DFT results

When Cu5AlP (P4/mmm) is calculated with DFT (r2SCAN), the formation energy per atom is -0.12 eV/atom.

When Pb5S2Br6 (C2/m, monoclinic) is calculated with r2SCAN shifted to the HSE06 gap + spin-orbit coupling, the refractive index at 22° from [001] at a wavelength of 589 nm is 2.71, the refractive index for 589 nm light polarised at an angle of 13° to the a-axis is 2.79 and the b-axis refractive index at 589 nm is 2.83.